First-principles data

- decomposition of surface-bound CH3CH(CH3)OH to surface-bound CH3C(CH3)OH and H on Ru(0001) with 2.9 coadsorbed PF3 per nm², 1.02 nm² of surface per periodic cell: r2SCAN+rVV10//rev-vdW-DF2 (remark: the same calculation in rev-vdW-DF2 missed its lab check on clean surfaces' barriers) reaction barrier measured from the adsorbed reactant 0.78 eV, change in transition-state energy from the clean surface, with both energies relative to the gas -0.13 eV